Computed values

1. pristine (111) facet of Ir, ordered monolayer of the carboxylic acid C12H24O3 (R-COOH → RCOO* + ½ H2, R = 11-hydroxyundecyl), surface density 3.93 molecules per nm², 1 in each cell: optB88-vdW on rev-vdW-DF2 geometries (remark: this kind of calculation missed its lab check; such changes were mostly too negative; noisy by about 0.05 eV) change in work function on coating -3.07 eV
2. m-ZrO2, defect pair of an Y dopant on a Zr site and a N dopant on an O site, charge +1, spin 1/2, on the O site with 3 Zr at a mean 2.09 Å, about C1 symmetry, nucleus: Zr with 7 O at 2.04 to 2.30 Å, 3.14 Å from the atom with the most spin: PBEsol on HSE06 geometries (remark: the isotropic part lacks core polarization) axial ⁹¹Zr hyperfine coupling b (A∥ = a + 2b) -3.43 MHz
3. the gas-phase dissociation YH(NEtMe)2 → Y(NEtMe)2 + H: PBE0-D3(BJ)//ωB97X-D3(BJ) (remark: not checked against measurements) bond dissociation energy at 0 K 2.92 eV
4. clean Si(100)-p(2×2) (buckled dimers) + 5.1 HCl/nm², recoil ejection of H from the surface, single trajectory, H bonded to 1 surface Si atom and 0.81 Å lower than the highest atom, given 3.906 eV of kinetic energy along the outward normal, 1.18 nm² supercell, T = 0 K: r2SCAN molecular dynamics magnetic moment within the H's atomic spheres (at 2.05 fs) 0.00 μB, magnetic moment within the H's atomic spheres (at 4.59 fs) 0.00 μB, magnetic moment within the H's atomic spheres (at 8.18 fs) 0.30 μB, magnetic moment within the H's atomic spheres (at 14.9 fs) 0.35 μB, magnetic moment within the H's atomic spheres (at 49.8 fs) 0.38 μB, magnetic moment within the H's atomic spheres (at 73.58 fs) 0.38 μB
5. CH2CHCC adsorbed on the Si/Ti-terminated Ti5Si3(0001) surface: optB88-vdW//rev-vdW-DF2 (remark: the same calculation in rev-vdW-DF2 missed its lab check; the program warned about an electronic state) formation energy (against CH4(g) and H2(g)) 3.15 eV
6. rearranged form of fluorinated β-Ga2O3(010), with terminal F and bridging F, recoil ejection of O from the surface, single trajectory, O bonded to 4 Ga atoms of the slab and 3.01 Å lower than the highest atom, given 11.9 eV of kinetic energy along the outward normal, 1.37 nm² supercell, T = 0 K: r2SCAN molecular dynamics greatest force pulling the O back 6.96 eV/Å, rise of the O at the greatest force 0.80 Å, angle of its flight from the normal (as the O comes clear) 13 degrees, kinetic energy of its lateral motion (as the O comes clear) 0.05 eV, kinetic energy of the slab (as the O comes clear) 1.48 eV, largest displacement in the slab (as the O comes clear) 1.43 Å
7. a single Pt adatom on bare wurtzite ZnO(10-10): transition-state theory on rev-vdW-DF2 with r2SCAN+rVV10's prefactor (remark: the same calculation in r2SCAN+rVV10 missed its lab check on barriers; the adatom is metastable, as it's lower once it enters or rearranges the surface) rate per path of hopping in the easiest direction (25 °C) 45000 s⁻¹, rate per path of hopping in the easiest direction (100 °C) 1.3e+06 s⁻¹, rate per path of hopping in the easiest direction (250 °C) 6.2e+07 s⁻¹, rate per path of hopping in the easiest direction (400 °C) 5.3e+08 s⁻¹
8. hydroxylated bixbyite In2O3(111), with 3.4 bridging OH per nm², reaction O-In(acac)2* + H2O → O-In(OH)(acac)* + Hacac (co-reactant's ligand exchange; following O-H* + In(acac)3 → O-In(acac)2* + Hacac; the grafted In is bonded to one O and one OH of the surface), 1.78 nm² cell: RPBE//r2SCAN+rVV10 (remark: not checked against measurements) adsorption energy before reaction (negative if bound) -0.53 eV, reaction energy (from the separated reactants to the separated products) 0.29 eV, reaction energy (from the separated reactants to the separated products, at the best site found) 0.26 eV, reaction energy (from the separated reactants to the adsorbed products, before desorption) 0.30 eV, desorption energy of the gaseous product -0.01 eV